V_O defect in amorphous SnO2, n = 24 electron-trap sites, EF = E_CBM | HISS (remark: a learned potential made the glass; not checked against measurements) | fraction of sites with stable charge state +2 67 % | fraction of sites with stable charge state 0 33 %
vacant O site in amorphous Sn–Zn oxide (Sn:Zn = 1:2), n = 24 electron-trap sites, EF = E_CBM | r²SCAN (remark: a learned potential made the glass; not checked against measurements) | fraction of sites with stable charge state +2 62 % | fraction of sites with stable charge state 0 38 %